Simulation summary

rVV10 run on Mo4S7Te (P3m1, No. 156), neutral Vac_Mo (site 3 of 4), 36-atom cell, from the pure elements finished: formation energy = 5.46 eV
hybrid DFT (HSE06) run on Co2RhSc3 (P4/mmm, No. 123), (110)-oriented surface, 8.8 Å film finished: magnetic moment per atom = 0.22 μB/atom
DFT (r2SCAN) run on NpSb2 (neptunium diantimonide) (Cmce, No. 64), (110)-oriented surface, 4.3 Å film finished: theoretical band gap = 0.00 eV
PBEsol+D3(BJ) run on GeO4Si (Cmmm, No. 65), (010)-oriented surface, 12.3 Å film (remark: doubtful: it includes the strain energy of another functional's geometry) finished: surface energy per unit area = 1.56 J m-2
hybrid DFT (HSE06) run on Lu2NbO8Ta (P2, No. 3), neutral Vac_Lu (site 2 of 2), 24-atom cell, from the pure elements finished: formation energy = 15.24 eV
hybrid DFT (HSE06) run on MnScSi (P4/nmm, No. 129) (remark: doubtful: it includes the strain energy of another functional's geometry) finished: formation energy per atom = -0.42 eV per atom
hybrid DFT (HSE06) run on La2PSb2Sc2 (I4/mmm, No. 139) (remark: doubtful: it includes the strain energy of another functional's geometry) finished: formation energy per atom = -1.29 eV per atom
DFT (r2SCAN) run on SSeZn2 (Pm, No. 6), neutral Vac_S (site 2 of 4), 32-atom cell, from the pure elements finished: formation energy = 4.03 eV